First-principles data

Mn2PdS4 (Fd-3m) / r2SCAN meta-GGA / inverse absorption coefficient α⁻¹ at 30.4 nm from time-dependent density functional theory 37.9 nm / inverse absorption coefficient α⁻¹ at 58.4 nm from time-dependent density functional theory 10.3 nm / TD-DFT reflectivity R at λ = 30.4 nm 0.34 % / TD-DFT reflectivity R at λ = 58.4 nm 16.7 %
Cu$_2$ZnSnTeSe$_3$ (Cm, No. 8) / HSE06 hybrid DFT / calculated E$_g$^dir 0.50 eV
BaPd$_2$As$_2$ (P4/mmm, No. 123), (112) surface / r2SCAN meta-GGA / surface formation energy 0.8 J/m^2
Sc$_2$IrGa (Fm$\bar{3}$m, No. 225), (110) surface / r2SCAN meta-GGA / WF 3.7 eV